DFT results

Crystal; Space group; Theory; Result
La3Pd4Ge4; Immm, No. 71; r²SCAN; "occupation n_5d per La atom 2.0; centre of gravity of the occupied La 5d states with respect to the Fermi energy -2.36 eV; occupation n_4f per La atom 0.2; centre of gravity of the occupied La 4f states with respect to the Fermi energy -1.79 eV; occupation n_4d per Pd atom 9.2; centre of gravity of the occupied Pd 4d states with respect to the Fermi energy -3.44 eV"
TlV3O6(SeO3)2; P6_3, No. 173; r²SCAN; r²SCAN energy gap without spin-orbit interaction 2.84 eV
HfMnGe; P-62m, No. 189; r²SCAN; density of electronic states at ε_F 0.39 per eV per atom
TaNi6Cu; P-6m2, No. 187; r²SCAN; worst-axis resistivity scaling figure of merit ρ_0 × λ 21.5 ×10⁻¹⁶ Ω m²